Calculated properties

The O interstitial (Oᵢ) in Al₃N₄Y (Cm, No. 8) (alloy with an ordered atomic arrangement) was studied in HSE06, where its d_NN(O–N) at q = 0 equals 1.51 Å and its d_NN(O–Al) at q = -2 equals 1.74 Å.

Within r2SCAN, interstitial O in wurtzite GaN (P63mc) is found to have a d_NN(O–N) at q = +1 of 1.35 Å, a d_NN(O–N) at q = 0 of 1.45 Å and a d_NN(O–Ga) at q = -2 of 1.91 Å.